compound & space group & system & theory & remark & result \\
\hline
wurtzite GaN & No. 186 & Mn$_{\mathrm{Ga}}$-Li$_{\mathrm{i}}$ complex, most favourable atomic arrangement for each defect charge & hybrid DFT (HSE06) & not checked against measurements & lowest eigenvalue of the elastic dipole tensor in charge state 0 (positive for lattice expansion) 9.3 eV; middle principal value of the elastic dipole tensor P$_{ij}$ at q = 0 (positive = expands the crystal) 10.0 eV; maximum eigenvalue of the elastic dipole tensor P$_{ij}$ for q = 0 (positive = expansive) 11.4 eV \\
initially bare cubic TaN(100), then modified (N replaced by O: 10.4 per nm²) & - & recoil ejection of O from the surface, 0.77 nm² slab at 0 K, outermost O launched along the outward normal, 2 bonds to substrate Ta & RPBE on r²SCAN geometries & not checked against measurements & unrelaxed binding energy of O (cost of removal as a neutral atom, all atoms fixed) 8.18 eV \\
subsurface interstitial O under the Pd(111) surface & - & the most weakly bound atom of an adsorbed layer of 5.0 O atoms/nm² (3 per cell), with the others left on the surface, most stable site 2.15 to 4.3 Å deep & BEEF-vdW on rescaled rev-vdW-DF2 geometries & the same calculation in rev-vdW-DF2 missed its lab check on pure metals & energy difference ΔE with respect to O at the surface adsorption site 1.52 eV \\
non-crystalline In–Ga–Zn oxide with [In]:[Ga]:[Zn] = 5:1:6 & - & Zn atom (bonded to 4 O; 3.11 Å from the defect) at an O vacancy holding one H (charge +1; as H on metal; the missing O was bonded to 2 In and 1 Ga; nearest metals Ga at 1.8 Å, In at 2.5 Å, In at 2.5 Å, Zn at 3.2 Å and In at 3.6 Å) & DFT (r2SCAN) & not checked against measurements; a learned potential made the glass; without the cell's charged background, about 0.2 eV higher per unit of positive charge; with the core hole its sign may differ & initial-state Zn 1s core-level binding energy shift relative to the Zn average in the defect-free film 0.04 eV; Zn 1s BE shift (initial state only, same atom, defective minus pristine) -0.02 eV \\
ZrSi$_{2}$ & No. 63 & P$_{\mathrm{i}}$ diffusion, P substitutional on a Si site by kick-out in the ground state, highest saddle of [100] migration, P coordinated by 5 Si + 2 Zr & DFT (r2SCAN) & - & net Bader charge of phosphorus -1.79 e; volume of the P atom's Bader basin 18.1 Å^3 \\
surface reaction Al(CH$_{3}$CH(CH$_{2}$)CH$_{3}$)(ad) + H(ad) → Al(ad) + CH$_{3}$CH(CH$_{3}$)CH$_{3}$(ad) on Al-terminated NiAl (100) & - & - & RPBE//rev-vdW-DF2 & this method puts whole depositions too far uphill & reaction energy at infinite separation of the adsorbed species 0.35 eV \\
4H-SiC & - & B$_{\mathrm{C}}$ defect, C_k site, net magnetic moment 1 μB when the charge is 0 and 0 μB when it is -1 & r²SCAN + one-dimensional multiphonon theory with HSE06 coupling & the carrier changes its orbital on the way; from an extrapolated curve; near or past the s-wave limit, so it only shows fast capture; such values missed their lab check badly, and real capture can be far faster & hole capture cross section by direct multiphonon emission at room temperature for the defect in charge state -1 7.1e-13 cm² \\
thermal ALD of Pt on Pt(111) from Pt(CH3)2(cod), then O3, then H2 & - & doses: 10 Pa for 2 s then 100 Pa for 10 s then 100 Pa for 10 s, with 5 s purges, cod: 1,5-cyclooctadiene & a mean-field microkinetic model on optB88-vdW//rev-vdW-DF2 (worse than guessing on published processes) & this model missed its lab check; the precursor already loosens a ligand as it lands; the model has no sink for the precursor's carbon, so any that stays limits growth; no sign that the precursor is stable & maximum ALD window temperature in a 50–400 °C scan 400 °C \\